formula	case	method	remark	result
a-SiO2 (4.1 OH/nm²)	trihydrido(trimethylamine)aluminium adsorbed, surface cell area 1.45 nm², p = 10 Pa	transition-state theory on rev-vdW-DF2//r2SCAN+rVV10	not checked against measurements; one patch of a glass that a learned potential made; the slab has a lower form	log10(θ) at adsorption-desorption equilibrium for the intact molecule, 250 °C, reactions ignored -2.7
a-HfO2 (6.7 OH/nm²)	(cyclopentadienyl)tris(dimethylamido)zirconium adsorbed on a full inhibitor layer of aniline (bound by aniline + OH* → C6H6N* + H2O; 4.2 per nm²), surface cell area 1.19 nm², p = 10 Pa	transition-state theory on optB88-vdW//r2SCAN+rVV10	not checked against measurements; one patch of a glass that a learned potential made; with estimated vibrations	log10(θ) at adsorption-desorption equilibrium for the intact molecule, 250 °C, reactions ignored -6.8
a-MoO3 with 4.1 OH/nm² (Mo native oxide model)	tricarbonyl(trimethylenemethane)ruthenium adsorbed on a full inhibitor layer of ethanol (bound by EtOH + OH* → C2H5O* + H2O; 3.4 per nm²), surface cell area 1.46 nm², p = 10 Pa	transition-state theory on HSE06-D3(BJ)//r2SCAN+rVV10	not checked against measurements; one patch of a glass that a learned potential made; with estimated vibrations	log10(θ) at adsorption-desorption equilibrium for the intact molecule, 250 °C, reactions ignored -7.1
bare (110) face of tungsten	(tert-butylimido)tris(dimethylamido)tantalum adsorbed on a full inhibitor layer of aniline (bound by aniline → C6H6N* + ½ H2; 2.7 per nm²), surface cell area 1.48 nm², p = 10 Pa	transition-state theory on r2SCAN+rVV10	not checked against measurements; with estimated vibrations	log10(θ) at adsorption-desorption equilibrium for the intact molecule, 250 °C, reactions ignored -7.0
bare Ru(0001)	(cyclopentadienyl)tris(dimethylamido)hafnium adsorbed on a full inhibitor layer of butyltrihydroxysilane (bound by Si(nBu)(OH)3 → SiC4H11O3* + ½ H2; 5.1 per nm²), less one molecule per cell,, 1.57 nm² cell, gas at 10 Pa	transition-state theory on rev-vdW-DF2//r2SCAN+rVV10	not checked against measurements; the reference layer relaxed to a lower form; with estimated vibrations	log10(θ) at adsorption-desorption equilibrium for the intact molecule, 250 °C, reactions ignored -10.3
bare (111) face of copper	bis(ethylcyclopentadienyl)ruthenium adsorbed on a full inhibitor layer of butyl(dimethylamino)dimethylsilane (bound by SiMe2(nBu)(NMe2) → SiC8H20N* + ½ H2; 1.3 per nm²), surface cell area 1.48 nm², p = 10 Pa	transition-state theory on r2SCAN+rVV10	not checked against measurements; with estimated vibrations	log10(θ) at adsorption-desorption equilibrium for the intact molecule, 250 °C, reactions ignored -6.6
clean (100) surface of TiN	MoO2Cl2 adsorbed on a full inhibitor layer of 2,2,6,6-tetramethyl-3,5-heptanedione (enol) (bound by Hthd → C11H19O2* + ½ H2; 1.7 per nm²), less one molecule per cell,, surface cell area 1.78 nm², p = 10 Pa	transition-state theory on rev-vdW-DF2//r2SCAN+rVV10	not checked against measurements; its electronic state is in doubt; with estimated vibrations	log10(θ) at adsorption-desorption equilibrium for the intact molecule, 400 °C, reactions ignored 0.0
bare cubic TaN(100), distorted	(ethylcyclopentadienyl)(pyrrolyl)ruthenium adsorbed, 1.54 nm² cell, gas at 10 Pa	transition-state theory on r2SCAN+rVV10	not checked against measurements; a structure isn't fully relaxed; the adsorbed molecule has a nearly broken bond; the ideal slab's distortion is peculiar to this cell	log10(θ) at adsorption-desorption equilibrium for the intact molecule, 250 °C, reactions ignored 0.0